{"compound": "the reaction cyclo[CH(SiCl3)CHCHCHCH]* → cyclo[CH(SiCl2)CHCHCHCH]* + Cl* on Si-terminated PtSi(011) (axes b < a < c)", "method": "rev-vdW-DF2", "Si-Cl distance in the transition state (breaking bond) [Å]": 2.87, "magnitude of the transition state's imaginary frequency (rigid slab) [cm-1]": 69, "net Bader charge on the adsorbate in the transition state [e]": -1.58, "zero-point correction to the forward barrier [eV]": -0.05}
{"compound": "scission of SiHCl* into SiH* and Cl* on Si-terminated MnP-type RhSi(011) (cell axes ordered b < a < c)", "method": "rev-vdW-DF2", "Si-Cl distance in the transition state (breaking bond) [Å]": 3.16, "magnitude of the transition state's imaginary frequency (rigid slab) [cm-1]": 101, "net Bader charge on the adsorbate in the transition state [e]": 0.04, "zero-point correction to the forward barrier [eV]": -0.04}
{"compound": "reaction SiCl* → Cl* + Si* on Si-terminated tetragonal MoSi2(112) precovered with 4.8 Si per nm²", "system": "surface cell area 1.24 nm²", "method": "rev-vdW-DF2", "remark": "the barrier may be far too high, as the path may not begin at the reactant's lowest pose; the surface itself rearranges; a lower path, on which other bonds change too, may exist", "Si-Cl distance in the transition state (breaking bond) [Å]": 2.58, "magnitude of the transition state's imaginary frequency (rigid slab) [cm-1]": 153, "net Bader charge on the adsorbate in the transition state [e]": -0.41, "zero-point correction to the forward barrier [eV]": -0.03}
{"compound": "*SiCl(CH3)2 → *Si(CH3)2 + *Cl over Ni(111)", "method": "rev-vdW-DF2", "Si-Cl distance in the transition state (breaking bond) [Å]": 2.35, "magnitude of the transition state's imaginary frequency (rigid slab) [cm-1]": 29, "net Bader charge on the adsorbate in the transition state [e]": 0.07, "zero-point correction to the forward barrier [eV]": -0.02}
{"compound": "the reaction SiCl4* → SiCl3* + Cl* on Mo(321)", "method": "rev-vdW-DF2", "remark": "further bonds break past the saddle", "Si-Cl distance in the transition state (breaking bond) [Å]": 2.17, "magnitude of the transition state's imaginary frequency (rigid slab) [cm-1]": 61, "net Bader charge on the adsorbate in the transition state [e]": -0.42, "zero-point correction to the forward barrier [eV]": -0.03}
{"compound": "SiCl3N(CH3)2_ads → SiCl2N(CH3)2_ads + Cl_ads step on the Ru/Si-terminated surface of CsCl-type RuSi(110)", "method": "rev-vdW-DF2", "Si-Cl distance in the transition state (breaking bond) [Å]": 2.18, "magnitude of the transition state's imaginary frequency (rigid slab) [cm-1]": 89, "net Bader charge on the adsorbate in the transition state [e]": -0.19, "zero-point correction to the forward barrier [eV]": -0.02}
{"compound": "the reaction SiCl3CH3* → SiCl2CH3* + Cl* on Ir(111)", "method": "rev-vdW-DF2", "Si-Cl distance in the transition state (breaking bond) [Å]": 2.14, "magnitude of the transition state's imaginary frequency (rigid slab) [cm-1]": 96, "net Bader charge on the adsorbate in the transition state [e]": 0.07, "zero-point correction to the forward barrier [eV]": -0.01}
{"compound": "bond-breaking step that turns adsorbed SiClF into adsorbed SiF plus chlorine adatom on Co/Si-terminated CoSi(100)", "method": "rev-vdW-DF2", "remark": "the saddle has no imaginary mode on a rigid slab", "Si-Cl distance in the transition state (breaking bond) [Å]": 2.98, "net Bader charge on the adsorbate in the transition state [e]": -0.26, "zero-point correction to the forward barrier [eV]": -0.02}
{"compound": "*SiH2Cl2 → *SiH2Cl + *Cl over Rh(211)", "method": "rev-vdW-DF2", "remark": "it probably has a faster way to split; the saddle is mainly another motion than the bond's breaking; further bonds break past the saddle", "Si-Cl distance in the transition state (breaking bond) [Å]": 2.12, "magnitude of the transition state's imaginary frequency (rigid slab) [cm-1]": 73, "net Bader charge on the adsorbate in the transition state [e]": 0.02, "zero-point correction to the forward barrier [eV]": -0.02}
{"compound": "SiCl2CH3* → SiClCH3* + Cl* on the Si-terminated TaSi2(10-12) surface", "method": "rev-vdW-DF2", "Si-Cl distance in the transition state (breaking bond) [Å]": 2.50, "magnitude of the transition state's imaginary frequency (rigid slab) [cm-1]": 54, "net Bader charge on the adsorbate in the transition state [e]": -0.68, "zero-point correction to the forward barrier [eV]": -0.02}
{"compound": "the reaction SiCl3* → SiCl2* + Cl* on Si-terminated Mo5Si3(110)", "method": "rev-vdW-DF2", "Si-Cl distance in the transition state (breaking bond) [Å]": 2.43, "magnitude of the transition state's imaginary frequency (rigid slab) [cm-1]": 12, "net Bader charge on the adsorbate in the transition state [e]": -0.55, "zero-point correction to the forward barrier [eV]": -0.02}
{"compound": "reaction SiClOC(CH3)(CHC(CH3)(O))* → SiOC(CH3)(CHC(CH3)(O))* + Cl* on Ni/Si-terminated NiSi(010) (axes b < a < c)", "method": "rev-vdW-DF2", "Si-Cl distance in the transition state (breaking bond) [Å]": 2.53, "magnitude of the transition state's imaginary frequency (rigid slab) [cm-1]": 30, "net Bader charge on the adsorbate in the transition state [e]": -1.57, "zero-point correction to the forward barrier [eV]": -0.01}